First-principles data

tetragonal NiPdTeO<sub>6</sub> (P4<sub>2</sub>nm); r2SCAN+U; maximum local moment m<sub>max</sub>: 1.65 μ_B; saturation magnetisation μ_0M_s: 0.00 T; energy of the lowest non-ferromagnetic order relative to the ferromagnetic state: -14 meV per magnetic atom